Simulation summary

LiSr2AsO in P4/mmm by SevenNet-0+D3(BJ) (machine-learned potential) → formation energy -1.8 eV atom⁻¹
SrCu$_{2}$O$_{4}$ in Pmna by PET-OMAD-S (machine-learned potential) (remark: without LO-TO splitting) → highest optical phonon frequency at Γ 686 cm-1
zinc-blende cadmium(II) selenide in F$\bar{4}$3m, +3% uniaxial strain along [110], other dimensions held by N12 → E(ε) − E(0) 5.017 meV/atom, uniaxial tensile stress (negative in compression) 2.157 GPa
HfSSe in P3m1 by r²SCAN+D3(BJ) → lowest optical phonon frequency at Γ (imaginary shown as negative) 14.59 cm-1
Tl2SeSO5 in P1, in the Cs2SeSO5 lattice by PBEsol → calculated VBM–CBM gap 3.3 eV
PdAu2Sn4 in R-3m, +3% uniaxial strain along [0001] by r2SCAN (remark: without LO-TO splitting) → highest optical phonon frequency at Γ 158 cm-1
Sc$_{3}$GaO in Pm$\bar{3}$m by r2SCAN → EPC constant λ 0.370, electron MFP at room temperature 4.627 nm
VW$_{2}$S$_{4}$ in C2/m by r2SCAN → electronic DOS in a window of about ±0.2 eV centered on the Fermi energy 0.294 states/eV per atom, electron spin polarization in an energy window around E$_{F}$ 12.64 %, largest local spin magnetic moment μ$_{spin}$ 2.357 μ_B
MgHg3ZnTe5 in R3m, at 4.5 GPa by PBEsol+U → calculated VBM–CBM gap 0.0 eV
Mg6ZnO7 in I4/mmm, +2.4% biaxial strain in the (110) plane by r2SCAN → Tr(κ$_{L}$)/3 at room temperature 16.25 W m-1 K-1, lattice contribution to the thermal conductivity normal to the c axis at room temperature 19.49 W m-1 K-1, orientation-averaged phonon thermal conductivity at room temperature for isotopically pure material 16.86 W m-1 K-1
Ca2SeTe in P4/mmm by HSE06 → calculated VBM–CBM gap 2.6 eV
Fe$_{2}$CuAl$_{3}$ in P4/mmm, -0.75% uniaxial strain along [110] by TM → magnetization M 0.0 μ_B/atom